DFT results

We ran GGA-PBEsol on WCu2 (I4/mmm) and found that its ΔH_f is 0.24 eV per atom.
When NaCd2GaO4 (I-42m) is calculated with GGA-PBEsol (remark: doubtful), the orientationally averaged electronic relative permittivity ε_r,∞ is 4.666 and the n_∞ (orientational average) is 2.160.
We ran GGA-PBEsol on Cu2CdGeSe3Te (Cm) and found that its volume per atom is 23.9 Å^3/atom.
When K2SCl4 (#139) is calculated with GGA-PBEsol, the static dielectric constant κ is 7.8.
We ran HSE06 on AgCuCdSiS4 (#82) and found that its electron effective mass is 0.22 m_e.
We ran r²SCAN on indium gallium aluminum antimonide (In3GaAlSb5) (#160) and found that its ΔH_f is -0.23 eV per atom.
When NiRuAl2 (I-4m2) is calculated with GGA-PBEsol (remark: without LO-TO splitting), the top zone-centre optical mode is 365 cm⁻¹.
We ran GGA-PBEsol on B4CO4 (#82) and found that its electron effective mass is 0.55 m_e.